Calculated properties

Within r2SCAN+rVV10, Cl2DyH (space group P6_3/mmc, No. 194) is found to have an electron mass (in the ab plane) of 1.0 m_e and an electron mass (along c) of 3.6 m_e.

CdCl4Pd (space group P2_1/c, No. 14) was studied in r2SCAN+rVV10, where its electron mass (along [10−1]) equals 1.2 m_e, its electron mass (at 21° from the normal to the bc plane) equals 1.4 m_e and its electron mass (along b) equals 4.9 m_e.

AtFrO6Sr2 (space group R3, No. 146) was studied in r2SCAN, where its electron mass (in the ab plane) equals 0.95 m_e and its electron mass (along c) equals 1.0 m_e.

Within r2SCAN+rVV10, Ac3K4NpS8 (space group R-3m, No. 166) is found to have an electron mass (in the ab plane) of 0.54 m_e and an electron mass (along c) of 0.80 m_e.

BaCsF4Li (space group Cmcm, No. 63) was studied in r2SCAN, where its electron mass (along a) equals 0.53 m_e, its electron mass (along c) equals 0.55 m_e and its electron mass (along b) equals 1.1 m_e.

Within r2SCAN+rVV10, Br4Cs2F2Hf (space group I4/mmm, No. 139) is found to have an electron mass (in the ab plane) of 1.1 m_e.

Within r2SCAN, BiMgIO6 (space group P312) is found to have an electron mass (in the ab plane) of 0.72 m_e and an electron mass (along c) of 0.64 m_e.

Br4CsHgK (space group P2_1/m, No. 11) was studied in r2SCAN+rVV10, where its electron mass (along b) equals 0.46 m_e, its electron mass (at 7° from c) equals 0.62 m_e and its electron mass (at 7° from the normal to the bc plane) equals 0.74 m_e.

Within r2SCAN, Sr2CmO4 (space group Pbam, No. 55) is found to have an electron mass (along b) of 2.1 m_e, an electron mass (along c) of 4.0 m_e and an electron mass (along a) of 6.5 m_e.

Within r2SCAN+rVV10, AgBr6Li2Y (space group C2, No. 5) is found to have an electron mass (along [101]) of 2.4 m_e, an electron mass (along [10−1]) of 3.1 m_e and an electron mass (along b) of 3.3 m_e.

Within r2SCAN, Ag2AlCuO4 (space group P2/m, No. 10) is found to have an electron mass (at 5° from the normal to the bc plane) of 0.59 m_e, an electron mass (along b) of 1.4 m_e and an electron mass (at 5° from c) of 3.5 m_e.

Within r2SCAN, BaGe3O9Ti (space group P-6c2, No. 188) is found to have an electron mass (in the ab plane) of 6.6 m_e and an electron mass (along c) of 0.86 m_e.

Within r2SCAN+rVV10, C2H6N2O (space group P2_12_12_1, No. 19) is found to have an electron mass (along c) of 7.9 m_e, an electron mass (along a) of 15 m_e and an electron mass (along b) of 16 m_e.

C9H13NO10 (space group P-1, No. 2) was studied in r2SCAN+rVV10, where its electron mass (at 11° from [110]) equals 12 m_e and its electron mass (at 8° from [10−1]) equals 18 m_e.

Within r2SCAN+rVV10, C15H18O2S (space group P2_1, No. 4) is found to have an electron mass (along b) of 0.92 m_e and an electron mass (along a) of 3.9 m_e.

Within r2SCAN, Cd2ZnS3 (space group Imm2) is found to have an electron mass (along b) of 0.17 m_e, an electron mass (along a) of 0.18 m_e and an electron mass (along c) of 0.18 m_e.